First-principles data

Crystal; Space group; Theory; Remark; Result
pyrochlore yttrium dititanate; -; r2SCAN; -; "mean surface energy of the equilibrium shape 1.23 J/m²; flatness of the equilibrium shape 1; elongation of the equilibrium shape 1; sphericity of the equilibrium shape 0.93; formation energy of a 5 nm particle -3.531 eV per atom"
Ti3Nb2N6; Cmmm; r2SCAN; -; "mean surface energy of the equilibrium shape 1.24 J/m²; share of the equilibrium shape on its main form of face 45 %; flatness of the equilibrium shape 1.46; elongation of the equilibrium shape 1.21; sphericity of the equilibrium shape 0.79; formation energy of a 5 nm particle -1.442 eV per atom"
B2 ruthenium aluminide; -; r2SCAN; -; "mean surface energy of the equilibrium shape 2.52 J/m²; flatness of the equilibrium shape 1; elongation of the equilibrium shape 1; sphericity of the equilibrium shape 0.95; formation energy of a 5 nm particle -0.449 eV per atom"
LiTiW3Si8N16; R3m; r2SCAN; with most of the surface rearranged; "mean surface energy of the equilibrium shape 0.66 J/m²; share of the equilibrium shape on its main form of face 84 %; flatness of the equilibrium shape 9.37; elongation of the equilibrium shape 1; sphericity of the equilibrium shape 0.45"